First-principles data

[r2SCAN-D4//ωB97X-D3(BJ)] gas-phase dissociative ionization e⁻ + TiCl(NMe2) → TiCl + NMe2⁺ + 2 e⁻ (remark: not checked against measurements; a ground state's spin is unsure; the ion is taken intact, though it has a lower isomer): thermochemical threshold energy at 0 K = 12.11 eV
[ωB97M-V//ωB97X-D3(BJ)] production of NiPr2⁻ plus SiF3 by dissociative attachment of a free electron to vapor-phase SiF3(NiPr2) (remark: not checked against measurements): thermochemical threshold energy at 0 K = 3.85 eV